DFT results

When SiH4 adsorbed on α-cristobalite SiO2(101) with 4.9 single silanols per nm² (coverage 0.61 per nm², intact) is calculated with ωB97M-V//r2SCAN+rVV10 (remark: the same calculation in r2SCAN+rVV10 missed its lab check), the electronic adsorption energy ΔE_ads, exothermic negative is -0.24 eV.